Calculated properties

[LAK on r2SCAN geometries] amorphous In-Ga-Zn oxide (In:Ga:Zn = 5:1:6), O atom (bonded to 2 In and 2 Zn; 2.75 Å from the defect) at interstitial H (charge -1; as a hydroxyl; nearest metals In at 2.6 Å, In at 2.7 Å, In at 2.7 Å, Zn at 2.8 Å and Ga at 2.9 Å) (remark: such values missed their lab check; a learned potential made the glass; metals trap two of the electrons, and in HSE06 such forms are almost never as stable as charge +1; includes a lasting rearrangement of the glass): electric quadrupole coupling constant C_Q of the O-17 nucleus = 1.73 MHz
[LDA] perovskite SrTiO3 with 1 Ti replaced by Zr in a supercell of 4 formula units, (111) epilayer, in-plane strain ε∥ = 0%, space group P1, pseudocubic a ≤ b ≤ c (remark: not checked against measurements; for one orientation of the dopants; the cell is polar, so this may be a frozen ferroelectric's response; omits the quantum motion that keeps real SrTiO3 non-polar; includes local shifts around the defects): polarization estimated from nominal ionic charges = 11.0 μC/cm2
[PBEsol] S substituting for Al at the coincidence interface of Al-terminated θ-CuAl2(001) with Ti(0001), interfacial solute density of one atom per 1.08 nm², 3:15 surface cells in coincidence at 15°, titanium layer strained by 0.1% and -3.6% (remark: not checked against measurements; an idealized interface, with no sites tried inside the Ti; the partner has distorted; a lower, rearranged form isn't counted; the interface was relaxed in a higher electronic state; the solute relaxes over 1 Å off that site): E_seg,min (from a substitutional site in bulk CuAl2, negative if bound) = -1.92 eV
[r2SCAN] WC in P-6m2, no. 187, freestanding (0001) thin film (t = 0.71 nm), 5 atomic layers, W-terminated on both sides, T = 300 K, transport along [11-20], projected onto atomic spheres: fraction of the ballistic conductance carried by layer 1 from the top (W) = 36.6 %, fraction of the ballistic conductance carried by layer 2 from the top (C) = 3.5 %, fraction of the ballistic conductance carried by layer 3 from the top (W) = 19.7 %
[LAK on r2SCAN geometries] amorphous InGaZnO4 with a low mass density of 5.24 g cm⁻³, Zn atom (bonded to 4 O; 2.47 Å from the defect) at interstitial H (charge +1; as a hydroxyl; nearest metals Zn at 2.5 Å, Zn at 2.6 Å, Zn at 2.6 Å, In at 2.7 Å and In at 3.2 Å) (remark: such values missed their lab check; a learned potential made the glass; includes a lasting rearrangement of the glass): zinc-67 quadrupolar coupling C_Q = 18.6 MHz
[r2SCAN+rVV10//rev-vdW-DF2] CH3I on Cu(111) (remark: the same calculation in rev-vdW-DF2 missed its lab check): ΔE_ads (negative for stable adsorption) = -0.76 eV, ΔEf (vs. CH4(g), HI(g), H2(g)) = -0.03 eV
[r2SCAN+rVV10] shorted metal-ferroelectric-metal structure of Pca2_1 Hf0.5Zr0.5O2(001) with Ti-terminated TiN(111) as top and bottom electrodes, 8 cation planes thick, ordered alloy, rock-salt TiN strained to fit the film, abrupt single-domain model, polarization counted from cubic fluorite, with 1/2 O removed for each outermost cation at its top interface, polarized toward the top interface, planes counted from the interface that the polarization points away from (remark: not checked against measurements; the film became distorted at an interface): electronic density of states D(EF) in cation layer 1 = 0.23 per eV per cation, electronic density of states D(EF) in cation layer 2 = 0.013 per eV per cation, electronic density of states D(EF) in cation layer 3 = 0.0018 per eV per cation, electronic density of states D(EF) in cation layer 4 = 0.00034 per eV per cation, electronic density of states D(EF) in cation layer 5 = 0.0016 per eV per cation, electronic density of states D(EF) in cation layer 6 = 0.021 per eV per cation
[scalar-relativistic r2SCAN] isolated neutral Al–Rh diatomic system, lowest potential curve found, separated-atom asymptote set to zero (remark: not checked against measurements): interaction energy at a separation of 1.8 Å = -1.646 eV, interaction energy at a separation of 2 Å = -2.858 eV
[HSE06 on r2SCAN geometries] non-crystalline Ga2O3, Ga atom (bonded to 5 O; 2.44 Å from the defect) at interstitial H (charge +1; as a hydroxyl; nearest metals Ga at 2.4 Å, Ga at 2.5 Å, Ga at 3.0 Å, Ga at 3.3 Å and Ga at 3.4 Å) (remark: such values missed their lab check; a learned potential made the glass): ⁷¹Ga quadrupole coupling C_Q (eQV_zz/h) = 12.1 MHz
[transition-state theory on r2SCAN+rVV10] amorphous SiO2 with 4.1 OH per nm², (cyclopentadienyl)tris(dimethylamido)hafnium adsorbed on a full inhibitor layer of 2,2,6,6-tetramethyl-3,5-heptanedione (enol) (bound by Hthd + OH* → C11H19O2* + H2O; 1.4 per nm²), 1.45 nm² cell (remark: not checked against measurements; one patch of a glass that a learned potential made; the reference layer relaxed to a lower form; the slab has a lower form; with estimated vibrations): activation energy for molecular desorption from the Arrhenius equation at 250 °C = 0.77 eV, log10 of the pre-exponential factor for molecular desorption in s⁻¹ at 250 °C = 19.1, log10 k_des (k_des in s⁻¹) for desorption of the intact molecule at 150 °C = 9.9, log10 k_des (k_des in s⁻¹) for desorption of the intact molecule at 250 °C = 11.7, log10 k_des (k_des in s⁻¹) for desorption of the intact molecule at 350 °C = 12.9
[r2SCAN + harmonic transition-state theory] Ge_2O≡Ge dangling bond near the Ge(001)/GeO2 interface, 0.9 Å into the Ge from interface 1, total charge 0, reaction: Ge• + H2 → Ge-H + H (remark: one path at one site in one model; the released atom ends up bonded, not free; only H's modes are counted; no tunnelling; not checked against measurements): forward kinetic isotope effect, kH/kD, at 125 °C = 4.8, forward kinetic isotope effect, kH/kD, at 400 °C = 2.8
[a collision-limit estimate on PBE0-D3(BJ)] gas-phase reaction SiH3(OSiH3) → SiH2(OSiH3) + H (remark: not checked against measurements): common logarithm of an upper bound on the high-pressure-limit rate constant in s⁻¹ at 200 °C = -23.3, common logarithm of an upper bound on the high-pressure-limit rate constant in s⁻¹ at 300 °C = -16.1, common logarithm of an upper bound on the high-pressure-limit rate constant in s⁻¹ at 400 °C = -11.1
[r2SCAN+rVV10 with PBEsol's Born charges and ε∞] anatase-phase TiO2 in which 1 Be and 1 W replace Ti atoms in a cell of 8 formula units, energetically most favorable arrangement found, stress-free cell (P1), referred to ideal anatase axes with a ≤ b, mechanically clamped single-domain response at 0 K (remark: this method missed its lab check; the cell is polar, so this may be a frozen ferroelectric's response): large-signal εr (E ∥ a, ±1 MV/cm) = 43.5, P_ind at 1 MV/cm along the less polarizable of +a and −a = 3.75 μC/cm2, Wst (1 MV/cm, E ∥ a, stiffer sense) = 1.87 J/cm³, P_ind at 1 MV/cm along the more polarizable of +a and −a = 3.78 μC/cm2, dielectric energy density under 1 MV/cm applied in the more polarizable sense along a = 1.88 J/cm³
[transition-state theory on HSE06-D3(BJ)//r2SCAN+rVV10 with a ωB97M-V cluster correction] chlorine-passivated germanium (111) surface, reaction GeH2(g) + Cl* → GeH2Cl* (insertion in a surface bond) at a surface Ge atom, 1.25 nm² surface cell (remark: not checked against measurements; other bonds change too; the saddle may be that of another motion): log rate (base 10, s⁻¹ per free site) with the gas at 1 Torr as the initial state, at 300 °C = 3.3, log rate (base 10, s⁻¹ per free site) with the gas at 1 Torr as the initial state, at 400 °C = 3.0, log rate (base 10, s⁻¹ per free site) with the gas at 1 Torr as the initial state, at 500 °C = 2.8, log10 of the rate constant in s⁻¹ from the adsorbed state at 300 °C = 10.2, log10 of the rate constant in s⁻¹ from the adsorbed state at 400 °C = 10.6, log10 of the rate constant in s⁻¹ from the adsorbed state at 500 °C = 10.8
[harmonic transition-state theory on r2SCAN+rVV10//rev-vdW-DF2] MoF6* → MoF5* + F* on Mo(110) precovered with 5.3 H/nm², surface cell area 1.12 nm² (remark: the same calculation in rev-vdW-DF2 missed its lab check on clean surfaces' barriers; DFT didn't follow the whole path; the saddle is mainly another motion than the bond's breaking; may be too fast, as any rise to the separated fragments isn't counted; further bonds break past the saddle): lg(k_fwd/s⁻¹) at 200 °C = 7.7, lg(k_fwd/s⁻¹) at 300 °C = 8.5, lg(k_fwd/s⁻¹) at 400 °C = 9.0
[HSE06] wurtzite GaN in P63mc, no. 186, gallium antisite on the nitrogen site (Ga_N), charge +2, spin 1, about C3v symmetry, nucleus: Ga with 4 Ga at 2.37 to 2.59 Å, part of the defect and with the most spin (remark: the isotropic part lacks core polarization): gallium-69 hyperfine parameter along the principal axis of weakest coupling = -128 MHz, middle principal value of A(⁶⁹Ga) by magnitude = -128 MHz, principal value of A(⁶⁹Ga) with the greatest magnitude = -360 MHz
[PBEsol] polar orthorhombic HfO2 (space group Pca2_1) with 12.5% of the cations replaced by Al and 6.25% of the anions replaced by F, stress-free, single Hf28Al4O60F4 special quasirandom structure, lowest-barrier path found without constraints for polarization reversal in 32 formula units (remark: not checked against measurements; a more distorted form of the stress-free polar phase is lower): activation barrier for ferroelectric switching = 33.5 meV per formula unit
[HSE06] molybdenite (MoS2) in P63/mmc, no. 194, ruthenium-on-molybdenum substitution (Ru_Mo) (remark: a lower state may be missing): lowest charge state that is stable = -1 e
[r2SCAN+rVV10] adsorbed F atom on the bare (0001) surface of cobalt, adsorbate density 1.19 nm^-2: surface distortion energy = 0.11 eV, adsorbate-surface interaction energy E_int at the adsorbed geometry = -4.66 eV, non-local van der Waals contribution to the adsorption energy = -0.09 eV, zero-point vibrational energy difference upon adsorption = 0.05 eV, highest adsorbate harmonic frequency = 421 cm^-1
[transition-state theory on optB88-vdW//r2SCAN+rVV10] amorphous Al2O3 with 7.2 OH/nm², reaction OctPO3H2 → C8H18O3P* + H* (by O-H scission; OctPO3H2 = octylphosphonic acid), in-plane cell area 2.22 nm², pressure of the gas 10 Pa (remark: r2SCAN+rVV10 missed its lab check on sticking probabilities; includes a surface proton's move; one patch of a glass that a learned potential made; other bonds change too; the slab has a lower form): activation energy for reaction out of the adsorbed state from the Arrhenius equation at 250 °C = 0.67 eV, log10 of the forward rate constant from the adsorbed state (s⁻¹) at 250 °C = 6.5, log10(r_fwd / s⁻¹) per site at 250 °C, reverse reaction neglected = 4.2
[PBEsol (partly with r2SCAN force constants) + T-matrix] zinc-blende InAs, phosphorus-on-indium substitution (P_In), defect charge of +2 (remark: not checked against measurements; the defect's scattering is probably a little low; a weak resonance can come from the cell's size; the host's gap nearly or wholly closes in this functional): phonon-scattering resonance frequency f_res = 2.3 THz
[r2SCAN] In-Ga-Zn oxide (amorphous, 1:3:6 metal atomic ratio), O atom (neighbours Ga at 1.84 Å (which has 4 O), Ga at 1.88 Å (4 O), Zn at 1.98 Å (4 O); 3.63 Å from the defect) at an O vacancy (charge 0; the missing O was bonded to 2 Ga and 1 Zn; nearest metals Ga at 1.3 Å, Ga at 1.3 Å, Zn at 3.0 Å, Zn at 3.0 Å and Zn at 3.5 Å) (remark: not checked against measurements; a learned potential made the glass; includes a lasting rearrangement of the glass; with the core hole its sign may differ): initial-state chemical shift of the O 1s binding energy from its mean in the defect-free film = -0.11 eV, initial-state contribution to the O 1s binding energy shift, referenced to the same atom with no defect present = -0.74 eV
[PBEsol on r2SCAN geometries] ZnS in F-43m, slip by 1/6[11-2] on (111), in the glide set, with 2×10²⁰ free holes per cm³ (remark: not checked against measurements): γus (normal relaxation only) = 778 mJ/m², generalised stacking fault energy at complete slip, with relaxation restricted to the normal direction = 12.9 mJ/m²
[rev-vdW-DF2] HCO_ads → CH_ads + O_ads on silicon-terminated TaSi2(10-12) (remark: not checked against measurements; the surface itself rearranges): energy of reaction with all species adsorbed separately = -1.88 eV
[PBEsol on rescaled r2SCAN geometries] AlOs in Pm-3m, no. 221, N_i diffusion (remark: not checked against measurements): migration energy for three-dimensional diffusion excluding zero-point energy = 1.70 eV, 3D diffusion barrier with r2SCAN zero-point correction = 1.67 eV
[transition-state theory on ωB97M(2)//ωB97M-V] gas-phase reaction SiH2Br2 → SiHBr + HBr (remark: not checked against measurements): common logarithm of the unimolecular rate coefficient in the high-pressure limit (s⁻¹), 200 °C = -16.7, common logarithm of the unimolecular rate coefficient in the high-pressure limit (s⁻¹), 300 °C = -11.3, common logarithm of the unimolecular rate coefficient in the high-pressure limit (s⁻¹), 400 °C = -7.5
[r2SCAN+rVV10] freestanding (011)-oriented HfO2 thin film 8 cation layers thick, cut from the ferroelectric orthorhombic Pca2_1 phase, c-axis polarization, 1 HF added to each side of the slab, in-plane cell area 37 Å² (remark: not checked against measurements; it may have no barrier to the lower form; only metastable): distance between cation planes 1 and 2, counting from the positively polarised side = 1.468 angstrom, distance between cation planes 2 and 3, counting from the positively polarised side = 1.954 angstrom, distance between cation planes 3 and 4, counting from the positively polarised side = 1.726 angstrom, distance between cation planes 4 and 5, counting from the positively polarised side = 1.863 angstrom, distance between cation planes 5 and 6, counting from the positively polarised side = 1.703 angstrom, distance between cation planes 6 and 7, counting from the positively polarised side = 1.904 angstrom
[HSE06] an N dangling bond (backed by two Al and one Ga) near the interface of SiO2 on the polar faces of Al0.25Ga0.75N, 1.0 Å into the Al0.25Ga0.75N from interface 2, the N face, (000-1), of Al0.25Ga0.75N against SiO2 (remark: one site in one model): total spin magnetic moment (q = 0) = 1 μ_B, nearest-neighbor distance of the N atom, to Al, charge state 0 = 1.883 angstrom, IAO charge of the N atom, charge state 0 = -0.67 e, max. Hirshfeld spin per atom (N, q = 0) = 0.74 μ_B
[HSE06 on r2SCAN+rVV10 geometries] Y:ZrO2 (polar Pca2_1, 12.5% cation substitution, dopants clustered on adjacent sites, compensating vacancies on 3.12% of O sites), Zr28Y4O62 cell at its equilibrium lattice parameters (remark: not checked against measurements; the polar phase is strongly distorted): theoretical bandgap energy (counting any defect levels) = 5.37 eV
[RPBE//r2SCAN+rVV10] initially clean Al(111) after adsorption of 4.8 S atoms per nm², reaction H2S(g) → S(surface) + H2(g), 0.83 nm² surface cell (remark: r2SCAN+rVV10 missed its lab check): mean energy change of the reaction on going from zero to this coverage = -1.32 eV
[PBE0-D3(BJ)/SMD//B3LYP-D4] Si–O bond scission by the F⁻ ion in water for the SiH2(OH)–OSiH3 cluster model of hydrogen silsesquioxane (HSQ), microsolvated by 3 extra waters, 1 mol/L etchant, associative route (remark: this method missed its lab check): relative Gibbs energy of the pre-reactive complex (25 °C, separated reactants as zero) = 21.9 kJ/mol, activation free energy from the separated reactants to the first transition state (Si–F bond formation) at 25 °C = 46.3 kJ/mol, G_rel of the intermediate (adduct, 25 °C, separated reactants as reference) = 23.9 kJ/mol, Gibbs free energy of the product complex relative to the separated reactants at 25 °C = 34.8 kJ/mol
[ωB97X-D3(BJ)] gaseous RhCp(CO)2⁺, doublet, cation of: dicarbonyl(cyclopentadienyl)rhodium: vibrational zero-point energy = 2.775 eV